| compound | case | functional | remark | result |
|---|---|---|---|---|
| Mo(110) with a terrace I coverage of 0.9 nm⁻² | etch step *Mo + *I → MoI(g) (the Mo is an adatom, and takes I from the terrace), 1.12 nm² supercell | rev-vdW-DF2//r2SCAN+rVV10 | not checked against measurements | ΔE_r for forming the adsorbed products, before they desorb 0.14 eV |
| NH3(ad) → NH2(ad) + H(ad) on EtCp/Ru(0001) (EtCp precoverage 1.3 × 10¹⁴ cm⁻²) | supercell area of 1.59 nm² | harmonic transition-state theory on r2SCAN+rVV10//rev-vdW-DF2 | the same calculation in rev-vdW-DF2 missed its lab check on clean surfaces' barriers | lg(k_fwd/s⁻¹) at 200 °C 1.2; lg(k_fwd/s⁻¹) at 300 °C 3.3; lg(k_fwd/s⁻¹) at 400 °C 4.7; base-10 logarithm of the per-site reverse rate constant in s⁻¹ at 300 °C and unit coverages 0.6 |
| amorphous mixed oxide of indium, gallium and zinc in the atomic proportions 2:1:2 | O atom (bonded to 2 In and 1 Zn; 3.16 Å from the defect) at an O vacancy holding one H (charge +1; as H on metal; the missing O was bonded to 3 In and 1 Zn; nearest metals Zn at 1.8 Å, In at 2.2 Å, In at 2.4 Å, In at 2.6 Å and In at 3.2 Å) | LAK on r2SCAN geometries | such values missed their lab check; a learned potential made the glass | ¹⁷O quadrupole coupling constant (C_Q) 4.39 MHz |
| InGaZnO4 (amorphous) | O atom (neighbours In at 2.10 Å (which has 5 O), In at 2.22 Å (6 O), In at 2.24 Å (5 O), In at 2.39 Å (6 O)), melt-quench model no. 2, without defects, 1 eV smearing, energy calibration from the experimental ZnO peak position | r2SCAN with half a core hole | not checked against measurements; a learned potential made the glass | O K-edge XAS peak cross-section (1st of 4 peaks) 1.59 Mb; σ_abs at O K-edge peak 2 of 4 0.76 Mb; O K-edge XANES peak cross-section (peak 3 of 4) 0.88 Mb; photoabsorption cross-section σ at O K-edge peak 4 of 4 0.38 Mb |
| the gas-phase dissociative ionization e⁻ + SiF2(NH2)2 → SiF2(NH2) + NH2⁺ + 2 e⁻ | - | PBE0-D3(BJ)//ωB97X-D3(BJ) | not checked against measurements | thermochemical threshold E_th(0 K) 15.93 eV |
| O vacancy with 2 N in place of 2 O beside it near the interface of amorphous Al2O3 on amorphous InGaZn4O7 | in the amorphous Al2O3, 0.2 Å away from interface 1 | HSE06 | one site in one model; a metastable level; the glass itself may hold the carrier; a nearby site is lower; a lower state of another sort isn't counted; includes a wider rearrangement of the stack; this method missed its lab check | +2/+1 trap level above the valence band edge of amorphous InGaZn4O7 2.16 eV; +1/0 trap level above the valence band edge of amorphous InGaZn4O7 1.74 eV |
| amorphous Al2O3 with 7.2 OH per 100 Å² of surface | (cyclopentadienyl)trimethoxohafnium adsorbed, surface cell area 1.11 nm² | transition-state theory on rev-vdW-DF2//r2SCAN+rVV10 | not checked against measurements; one patch of a glass that a learned potential made; the slab has a lower form | Arrhenius activation energy for molecular desorption (250 °C) 1.51 eV; 150 °C rate constant for desorption as the intact molecule, as log10(k/s⁻¹) 4.7; 250 °C rate constant for desorption as the intact molecule, as log10(k/s⁻¹) 8.2; 350 °C rate constant for desorption as the intact molecule, as log10(k/s⁻¹) 10.5; 450 °C rate constant for desorption as the intact molecule, as log10(k/s⁻¹) 12.2 |
| cleavage of the Ir(CO)3–Cl bond in gas-phase IrCl(CO)3 | - | PBE0-D3(BJ)//ωB97X-D3(BJ) | not checked against measurements | bond cleavage energy at 0 K 3.93 eV |
| amorphous Si3N4 film surface with NH2 and NH site densities of 4.3 and 4.3 nm⁻², respectively | reaction Mo(CO)6 → Mo(CO)5* + CO at a full inhibitor layer of butanal (bound by butanal → C4H8O*; 0.9 per nm²), 10 Pa gas pressure, 1.16 nm² cell | transition-state theory on optB88-vdW//r2SCAN+rVV10 | not checked against measurements; its edge-sharing tetrahedra may be unusually reactive; one patch of a glass that a learned potential made; the slab has a lower form; with estimated vibrations | Arrhenius activation energy of the surface reaction starting from the adsorbed state at 250 °C 1.08 eV; log10 of the rate constant from the adsorbed state in s⁻¹ at 250 °C 1.8; log10 of the back-reaction rate constant in s⁻¹ at 250 °C 6.1; log10 of the reactive sticking probability at 250 °C -8.5 |
| TaF3(ads) → TaF2(ads) + F(ads) on Al-terminated Al3Ta(110) | - | harmonic transition-state theory on r2SCAN+rVV10//rev-vdW-DF2 | the same calculation in rev-vdW-DF2 missed its lab check on barriers | lg(k_fwd/s⁻¹) at 200 °C 8.3; lg(k_fwd/s⁻¹) at 300 °C 9.1; lg(k_fwd/s⁻¹) at 400 °C 9.7; base-10 logarithm of the per-site reverse rate constant in s⁻¹ at 300 °C and unit coverages 11.2; log10 of the reaction probability per gas-surface collision at 300 °C 0.0 |
| isolated slab with 7 metal-atom layers built from bulk ferroelectric Pca21 HfO2 in the (110) orientation | c as the polar axis, unpassivated | HSE06 on r2SCAN+rVV10 geometries | this method missed its lab check; the k-mesh can miss a band edge | bulk-referenced ionization potential on the side with the higher vacuum level 7.05 eV; IE from the bulk valence band edge (lower-E_vac face) 6.93 eV |
| oxygen interstitial defect in amorphous In-Ga-Zn oxide of metal composition In:Ga:Zn = 1:4:1 | at a site where it rests at charge 0 as a peroxide ion, with O bonded to Ga at 1.89 Å, In at 2.11 Å, and O bonded to Ga at 1.94 Å, Zn at 2.10 Å | HSE06 (relaxed in HSE06) | a learned potential made the glass; not checked against measurements, and a related check on crystals missed; one site in one model | effective correlation energy U -0.24 eV |